copper (space group Fm-3m), cleavage along a (100) plane doped with Cd at Cu sites, 3.92 Cd per nm² or 1 per 4 primitive cells of the plane, neutral cell, cut between atomic planes 1.79 Å apart by r²SCAN (remark: this method missed its lab check) -> change in relaxed work of separation per Cd atom (bulk-to-surface segregation energy, negative if embrittling) -1.06 eV, relative change in relaxed W_sep vs. the pure crystal -19.2 %